With rev-vdW-DF2, we obtain for MoSe₂TaTe₂ [P6̄m2, hexagonal] (+1.2% biaxial strain in the (0001) plane) a (0001) out-of-plane strain of -0.839 %.
Calculations on Hf₂MgO₆Zn [R3, rhombohedral] (-0.8% biaxial strain in the (0001) plane) with r2SCAN yield a (0001) out-of-plane strain of 0.623 %.
Calculations on copper gallium disulfide [R3̄m, rhombohedral] (+1.5% biaxial strain in the (0001) plane) with r2SCAN yield a (0001) out-of-plane strain of -1.140 %.
Calculations on Lu₄MgPd₂Zn [R3̄m, rhombohedral] (+2.4% biaxial strain in the (0001) plane) with PBE yield a (0001) out-of-plane strain of -1.877 %.